- Langmuir–Hinshelwood step cyclo[CH(O)CHCHCHCH](a) + O(a) → cyclo[CCHCH(O)CHCH](a) + OH(a) over Rh(100): harmonic transition-state theory on optB88-vdW//rev-vdW-DF2 (remark: the same calculation in rev-vdW-DF2 missed its lab check on barriers) log₁₀(k_1/s⁻¹), forward step, per site with θ = 1 for each adsorbed reactant, T = 200 °C -2.1, log₁₀(k_1/s⁻¹), forward step, per site with θ = 1 for each adsorbed reactant, T = 300 °C 0.5, log₁₀(k_1/s⁻¹), forward step, per site with θ = 1 for each adsorbed reactant, T = 400 °C 2.3, log10 of the backward rate constant in site⁻¹ s⁻¹ at 300 °C and unit coverages 4.6